Computed values

Q: What does r2SCAN+rVV10 give for a surface W atom (bonded to H and 10 W; level with the adsorbate-free surface's top heavy atom; one of 2 alike) beside reacted Mo(NMe2)4 (split into C8H22MoN4 (on W) and 2 × H (on W)) on clean W(110) (coverage 0.88 × 10¹⁴ cm⁻²) (remark: other products may be lower)?
A: The W–H bond length is 1.87 Å, the d_min(W–W) is 2.65 Å and the longest W–W bond is 3.16 Å.